{"compound": "Ga5NaI6", "space_group": "C2/m", "method": "r²SCAN+rVV10", "mean net atomic charge of Na from Bader analysis [e]": 0.86, "mean net atomic charge of Ga from Bader analysis [e]": 0.55, "mean net atomic charge of I from Bader analysis [e]": -0.60}
{"compound": "Pd2Ni2TiZr2As4", "space_group": "Pm", "method": "r2SCAN", "mean net atomic charge of Zr from Bader analysis [e]": 1.68, "mean net atomic charge of Ti from Bader analysis [e]": 1.42, "mean net atomic charge of Ni from Bader analysis [e]": -0.14, "mean net atomic charge of Pd from Bader analysis [e]": -0.44, "mean net atomic charge of As from Bader analysis [e]": -0.90}
{"compound": "Cu2RbBrCl2", "space_group": "P2_1/m", "method": "r²SCAN+rVV10", "mean net atomic charge of Rb from Bader analysis [e]": 0.87, "mean net atomic charge of Cu from Bader analysis [e]": 0.53, "mean net atomic charge of Br from Bader analysis [e]": -0.53, "mean net atomic charge of Cl from Bader analysis [e]": -0.70}
{"compound": "Fe3Ta2Sc", "space_group": "P4/mmm", "method": "r2SCAN", "mean net atomic charge of Sc from Bader analysis [e]": 1.41, "mean net atomic charge of Ta from Bader analysis [e]": 0.84, "mean net atomic charge of Fe from Bader analysis [e]": -1.03}
{"compound": "CuNbSi", "space_group": "Pnma", "method": "r2SCAN", "mean net atomic charge of Nb from Bader analysis [e]": 1.05, "mean net atomic charge of Cu from Bader analysis [e]": -0.43, "mean net atomic charge of Si from Bader analysis [e]": -0.62}
{"compound": "Rb3SeF", "space_group": "Pm-3m", "method": "r²SCAN+rVV10", "mean net atomic charge of Rb from Bader analysis [e]": 0.81, "mean net atomic charge of Se from Bader analysis [e]": -1.54, "mean net atomic charge of F from Bader analysis [e]": -0.88}
{"compound": "LaCsGeI6", "space_group": "P312", "method": "r²SCAN+rVV10", "mean net atomic charge of Cs from Bader analysis [e]": 0.84, "mean net atomic charge of La from Bader analysis [e]": 1.88, "mean net atomic charge of Ge from Bader analysis [e]": 0.80, "mean net atomic charge of I from Bader analysis [e]": -0.59}
{"compound": "Ca3MnN3", "space_group": "P63/m", "method": "r2SCAN", "mean net atomic charge of Ca from Bader analysis [e]": 1.44, "mean net atomic charge of Mn from Bader analysis [e]": 0.79, "mean net atomic charge of N from Bader analysis [e]": -1.70}
{"compound": "ordered TlI0.8Br0.2", "space_group": "Immm", "method": "r²SCAN+rVV10", "mean net atomic charge of Tl from Bader analysis [e]": 0.60, "mean net atomic charge of I from Bader analysis [e]": -0.59, "mean net atomic charge of Br from Bader analysis [e]": -0.68}
{"compound": "C15H13NO2", "space_group": "P-1", "method": "r²SCAN+rVV10", "mean net atomic charge of C from Bader analysis [e]": 0.00, "mean net atomic charge of H from Bader analysis [e]": 0.05, "mean net atomic charge of O from Bader analysis [e]": -0.51, "mean net atomic charge of N from Bader analysis [e]": 0.32}
{"compound": "CrLa2O5", "space_group": "Pnma", "method": "r²SCAN+U", "mean net atomic charge of La from Bader analysis [e]": 2.17, "mean net atomic charge of Cr from Bader analysis [e]": 2.00, "mean net atomic charge of O from Bader analysis [e]": -1.27}
{"compound": "ordered Ba0.5Sr0.5Cl2", "space_group": "R-3m", "method": "r²SCAN+rVV10", "mean net atomic charge of Ba from Bader analysis [e]": 1.62, "mean net atomic charge of Sr from Bader analysis [e]": 1.66, "mean net atomic charge of Cl from Bader analysis [e]": -0.82}